Calculated properties

With r2SCAN, we obtain for a dilute Ca solute in ε1-Cu3Ge a heat of solution of calcium on the copper sublattice of 0.57 eV, an enthalpy of solution of Ca substituting for Cu at the solubility limit of 2.68 eV, a misfit volume of substitutional calcium on the copper sublattice of 18.2 Å^3 and a solute–vacancy binding energy of Ca substituting for Cu of 0.56 eV.